{"compound": "Si", "space_group": "Fd-3m", "system": "ordered alloy with As on 1 of 8 Si sites, neutral Si7As cell of symmetry P-43m, in tension along [111], other stresses relaxed", "method": "HSE06 on r2SCAN geometries", "remark": "on a coarse k-mesh that may miss the band edges", "energy gap Eg at the strain where the r2SCAN stress is largest (top of the filled states to bottom of the empty states, vanishing if the solute adds free electrons or holes) [eV]": 0.00}
{"compound": "cubic C", "space_group": "Fd-3m, #227", "system": "biaxial tension, εxx = εyy, σzz = 0, z ⊥ (110)", "method": "HSE06 on r2SCAN geometries", "remark": "on a coarse k-mesh that may miss the band edges", "band-gap energy at the highest point of the r2SCAN stress–strain curve [eV]": 1.37}
{"compound": "AlN", "space_group": "P6₃mc, #186", "system": "ordered alloy with Ca substituting for 1 of 8 Al atoms, wurtzite structure, neutral Al7CaN8 cell of symmetry Cm, in shear on (10-10) along [-12-10], other stresses relaxed", "method": "r2SCAN meta-GGA", "remark": "the cell distorts with no load, and only one orientation of that was followed; on a coarse k-mesh that may miss the band edges", "energy gap Eg at the strain where the r2SCAN stress is largest (top of the filled states to bottom of the empty states, vanishing if the solute adds free electrons or holes) [eV]": 0.60}
{"compound": "cubic GaAs", "space_group": "F-43m, #216", "system": "under [210] uniaxial tensile stress", "method": "HSE06 on r2SCAN geometries", "remark": "on a coarse k-mesh that may miss the band edges", "band-gap energy at the highest point of the r2SCAN stress–strain curve [eV]": 0.00}